Calculated properties

When an O atom (bonded to 2 In and 2 Zn at 1.97 to 2.24 Å) in a-In-Zn-O (cation ratio In:Zn = 1:3) (defect-free, quenched sample 5) is calculated with r2SCAN meta-GGA (remark: such values missed their lab check; a learned potential made the glass), the ¹⁷O quadrupole coupling C_Q (eQV_zz/h) is 2.43 MHz and the quadrupolar asymmetry parameter η$_{Q}$ is 0.18.
We ran HSE06 on r2SCAN geometries on an O atom (bonded to 2 Ga; 3.06 Å from the defect) at interstitial H (charge -1; as H on metal; nearest metals Ga at 1.7 Å, Ga at 1.8 Å, Ga at 2.8 Å, Ga at 3.0 Å and Ga at 3.6 Å) in a-Ga-Zn-O (cation ratio Ga:Zn = 5:1) (remark: such values missed their lab check; a learned potential made the glass; usually not the lowest form at this charge; includes a lasting rearrangement of the glass; the sign means little, as η is near 1) and found that its ¹⁷O quadrupole coupling C_Q (eQV_zz/h) is -4.70 MHz.
When an O atom (bonded to 1 In, 1 Ga and 2 Zn; 2.87 Å from the defect) at interstitial H (charge +1; as a hydroxyl; nearest metals Ga at 2.4 Å, In at 2.5 Å, In at 2.5 Å, Zn at 2.7 Å and Ga at 2.9 Å) in a-InGaZnO (In:Ga:Zn = 1:3:2) is calculated with HSE06 on r2SCAN geometries (remark: such values missed their lab check; a learned potential made the glass), the ¹⁷O quadrupole coupling C_Q (eQV_zz/h) is -3.72 MHz.
When an O atom (bonded to 1 In and 2 Ga at 1.83 to 2.20 Å) in amorphous In-Ga oxide (In:Ga = 1:5) (defect-free, quenched sample 7) is calculated with HSE06 on r2SCAN geometries (remark: such values missed their lab check; a learned potential made the glass), the ¹⁷O quadrupole coupling C_Q (eQV_zz/h) is 4.87 MHz.
We ran r2SCAN meta-GGA on an O atom (bonded to 3 Ga at 1.85 to 1.95 Å) in amorphous In-Ga-Zn oxide (In:Ga:Zn = 1:4:1) (defect-free, quenched sample 7) (remark: such values missed their lab check; a learned potential made the glass) and found that its ¹⁷O quadrupole coupling C_Q (eQV_zz/h) is 6.66 MHz and its quadrupolar asymmetry parameter η$_{Q}$ is 0.09.
We ran r2SCAN meta-GGA on an O atom (bonded to 2 In and 1 Ga; 3.27 Å from the defect) at an O vacancy (charge +2; the missing O was bonded to 3 In and 1 Ga; nearest metals In at 2.1 Å, Ga at 2.4 Å, In at 2.5 Å, In at 2.7 Å and Ga at 3.3 Å) in a-In-Ga-O (cation ratio In:Ga = 3:1) (remark: such values missed their lab check; a learned potential made the glass) and found that its ¹⁷O quadrupole coupling C_Q (eQV_zz/h) is 3.73 MHz and its quadrupolar asymmetry parameter η$_{Q}$ is 0.37.
When an O atom (bonded to 3 Ga; 3.96 Å from the defect) at an O vacancy (charge +2; the missing O was bonded to 3 Ga; nearest metals Ga at 1.6 Å, Ga at 2.1 Å, Ga at 2.2 Å, Ga at 3.1 Å and Ga at 3.3 Å) in am-Ga$_{2}$O$_{3}$ is calculated with LAK on r2SCAN geometries (remark: such values missed their lab check; a learned potential made the glass; includes a lasting rearrangement of the glass), the ¹⁷O quadrupole coupling C_Q (eQV_zz/h) is -5.26 MHz.
When an O atom (bonded to 4 Zn; 2.89 Å from the defect) at an O vacancy (charge 0; the missing O was bonded to 4 Zn; nearest metals Zn at 1.6 Å, Zn at 1.7 Å, Zn at 1.8 Å, Zn at 2.0 Å and Zn at 3.4 Å) in a-In-Zn-O (cation ratio In:Zn = 1:5) is calculated with HSE06 on r2SCAN geometries (remark: such values missed their lab check; a learned potential made the glass), the ¹⁷O quadrupole coupling C_Q (eQV_zz/h) is 2.10 MHz.
When an O atom (bonded to 2 In and 1 Ga at 1.83 to 2.20 Å) in a-In-Ga-O (cation ratio In:Ga = 1:2) (defect-free, quenched sample 7) is calculated with HSE06 on r2SCAN geometries (remark: such values missed their lab check; a learned potential made the glass; the sign means little, as η is near 1), the ¹⁷O quadrupole coupling C_Q (eQV_zz/h) is 3.76 MHz.
We ran HSE06 on r2SCAN geometries on an O atom (bonded to 1 In and 2 Ga; 3.31 Å from the defect) at an O vacancy holding one H (charge +1; as H on metal; the missing O was bonded to 2 In, 1 Ga and 1 Zn; nearest metals Ga at 2.1 Å, In at 2.2 Å, Zn at 2.3 Å, In at 2.9 Å and Ga at 3.5 Å) in a-InGaZnO (In:Ga:Zn = 2:3:1) (remark: such values missed their lab check; a learned potential made the glass) and found that its ¹⁷O quadrupole coupling C_Q (eQV_zz/h) is 6.38 MHz.
We ran r2SCAN meta-GGA on an O atom (bonded to 1 In and 2 Ga; 3.14 Å from the defect) at an O vacancy (charge 0; the missing O was bonded to 2 In and 2 Ga; nearest metals In at 1.7 Å, Ga at 1.7 Å, In at 2.1 Å, Ga at 2.9 Å and Ga at 3.6 Å) in a-In-Ga-O (cation ratio In:Ga = 2:1) (remark: such values missed their lab check; a learned potential made the glass; includes a lasting rearrangement of the glass; the sign means little, as η is near 1) and found that its ¹⁷O quadrupole coupling C_Q (eQV_zz/h) is 4.63 MHz and its quadrupolar asymmetry parameter η$_{Q}$ is 0.93.
When an O atom (bonded to 1 In and 2 Ga; 2.91 Å from the defect) at an O vacancy (charge +2; the missing O was bonded to 2 Ga and 2 Zn; nearest metals Ga at 2.1 Å, Zn at 2.2 Å, Zn at 2.5 Å, Ga at 2.6 Å and Ga at 3.4 Å) in a-InGaZnO (In:Ga:Zn = 1:2:1) is calculated with LAK on r2SCAN geometries (remark: such values missed their lab check; a learned potential made the glass), the ¹⁷O quadrupole coupling C_Q (eQV_zz/h) is 4.57 MHz.
When an O atom (bonded to 2 In and 1 Ga; 2.64 Å from the defect) at an O vacancy with one H 2.9 Å away (charge -1; as H on metal; the missing O was bonded to 2 In, 1 Ga and 1 Zn; the metals nearest to the vacant site are Ga at 1.4 Å, In at 2.0 Å, In at 2.2 Å, Zn at 2.4 Å and Ga at 3.2 Å) in a-InGaZnO (In:Ga:Zn = 3:1:1) is calculated with HSE06 on r2SCAN geometries (remark: such values missed their lab check; a learned potential made the glass; the structure isn't a minimum in HSE06; it may ionize in a larger cell; metals trap two of the electrons, and in HSE06 such forms are almost never as stable as charge +1), the ¹⁷O quadrupole coupling C_Q (eQV_zz/h) is 4.70 MHz.
We ran r2SCAN meta-GGA on an O atom (bonded to 2 Ga and 1 Zn; 3.42 Å from the defect) at interstitial H (charge +1; as a hydroxyl; nearest metals Ga at 2.3 Å, Zn at 2.6 Å, Zn at 2.6 Å, Ga at 3.0 Å and Zn at 3.3 Å) in amorphous Ga-Zn oxide (Ga:Zn = 2:1) (remark: such values missed their lab check; a learned potential made the glass) and found that its ¹⁷O quadrupole coupling C_Q (eQV_zz/h) is 5.72 MHz and its quadrupolar asymmetry parameter η$_{Q}$ is 0.41.
When an O atom (bonded to 2 In and 2 Zn; 3.71 Å from the defect) at an O vacancy with one H 2.7 Å away (charge -1; as H on metal; the missing O was bonded to 1 In and 2 Zn; the metals nearest to the vacant site are Zn at 1.2 Å, Zn at 1.8 Å, In at 2.3 Å, Ga at 2.9 Å and Ga at 2.9 Å) in amorphous InGaZnO4 is calculated with r2SCAN meta-GGA (remark: such values missed their lab check; a learned potential made the glass; metals trap two of the electrons, and in HSE06 such forms are almost never as stable as charge +1), the ¹⁷O quadrupole coupling C_Q (eQV_zz/h) is -3.11 MHz and the quadrupolar asymmetry parameter η$_{Q}$ is 0.71.
We ran HSE06 on r2SCAN geometries on an O atom (bonded to 3 In at 2.02 to 2.13 Å) in a-In-Zn-O (cation ratio In:Zn = 2:1) (defect-free, quenched sample 7) (remark: such values missed their lab check; a learned potential made the glass) and found that its ¹⁷O quadrupole coupling C_Q (eQV_zz/h) is 4.43 MHz.
When an O atom (bonded to 4 In; 3.13 Å from the defect) at an O vacancy (charge 0; the missing O was bonded to 4 In; nearest metals In at 1.4 Å, In at 2.0 Å, In at 2.4 Å, In at 2.5 Å and Zn at 3.3 Å) in amorphous In-Zn oxide (In:Zn = 1:1) is calculated with r2SCAN meta-GGA (remark: such values missed their lab check; a learned potential made the glass), the ¹⁷O quadrupole coupling C_Q (eQV_zz/h) is -1.04 MHz and the quadrupolar asymmetry parameter η$_{Q}$ is 0.69.
We ran r2SCAN meta-GGA on an O atom (bonded to 4 In; 3.38 Å from the defect) at an O vacancy (charge +2; the missing O was bonded to 4 In; nearest metals In at 2.1 Å, In at 2.3 Å, In at 2.6 Å, In at 2.7 Å and In at 3.3 Å) in am-In$_{2}$O$_{3}$ (remark: such values missed their lab check; a learned potential made the glass; the sign means little, as η is near 1) and found that its ¹⁷O quadrupole coupling C_Q (eQV_zz/h) is -1.12 MHz and its quadrupolar asymmetry parameter η$_{Q}$ is 0.98.
When an O atom (bonded to 2 In and 2 Zn; 2.88 Å from the defect) at interstitial H (charge -1; as H on metal; nearest metals Zn at 1.7 Å, Zn at 1.8 Å, In at 2.9 Å, Zn at 3.0 Å and Zn at 3.2 Å) in a-In-Zn-O (cation ratio In:Zn = 1:2) is calculated with HSE06 on r2SCAN geometries (remark: such values missed their lab check; a learned potential made the glass; usually not the lowest form at this charge), the ¹⁷O quadrupole coupling C_Q (eQV_zz/h) is 2.82 MHz.
When an O atom (bonded to 4 In; 3.28 Å from the defect) at an O vacancy holding one H (charge +1; as H on metal; the missing O was bonded to 4 In; nearest metals In at 2.1 Å, In at 2.2 Å, In at 2.3 Å, In at 2.8 Å and In at 3.8 Å) in a-InGaZnO (In:Ga:Zn = 4:1:1) is calculated with HSE06 on r2SCAN geometries (remark: such values missed their lab check; a learned potential made the glass), the ¹⁷O quadrupole coupling C_Q (eQV_zz/h) is -3.29 MHz.
When an O atom (bonded to 1 In and 2 Ga; 2.81 Å from the defect) at an O vacancy (charge 0; the missing O was bonded to 1 In and 2 Ga; nearest metals Ga at 1.5 Å, Ga at 1.7 Å, In at 2.7 Å, Ga at 3.3 Å and Zn at 3.6 Å) in a-InGaZnO (In:Ga:Zn = 3:2:1) is calculated with LAK on r2SCAN geometries (remark: such values missed their lab check; a learned potential made the glass), the ¹⁷O quadrupole coupling C_Q (eQV_zz/h) is 4.73 MHz.
We ran LAK on r2SCAN geometries on an O atom (bonded to 1 Ga and 3 Zn; 3.31 Å from the defect) at an O vacancy with one H 2.8 Å away (charge -1; as H on metal; the missing O was bonded to 2 Ga and 1 Zn; the metals nearest to the vacant site are Ga at 1.5 Å, Zn at 1.9 Å, Ga at 2.1 Å, Zn at 3.3 Å and Ga at 3.4 Å) in a-Ga-Zn-O (cation ratio Ga:Zn = 1:1) (remark: such values missed their lab check; a learned potential made the glass; metals trap two of the electrons) and found that its ¹⁷O quadrupole coupling C_Q (eQV_zz/h) is -3.08 MHz.
When an O atom (bonded to 1 In and 2 Ga at 1.83 to 2.16 Å) (the higher in coupling of 2 such) in a-In-Ga-O (cation ratio In:Ga = 1:1) (defect-free, quenched sample 6) is calculated with r2SCAN meta-GGA (remark: such values missed their lab check; a learned potential made the glass), the ¹⁷O quadrupole coupling C_Q (eQV_zz/h) is 5.67 MHz and the quadrupolar asymmetry parameter η$_{Q}$ is 0.56.
When an O atom (bonded to 1 In and 3 Zn; 3.69 Å from the defect) at interstitial H (charge -1; as a hydroxyl; nearest metals Zn at 2.3 Å, Zn at 2.7 Å, Zn at 2.7 Å, Ga at 2.8 Å and In at 2.8 Å) in a-InGaZnO (In:Ga:Zn = 1:1:4) is calculated with HSE06 on r2SCAN geometries (remark: such values missed their lab check; a learned potential made the glass; metals trap two of the electrons, and in HSE06 such forms are almost never as stable as charge +1; includes a lasting rearrangement of the glass), the ¹⁷O quadrupole coupling C_Q (eQV_zz/h) is -2.27 MHz.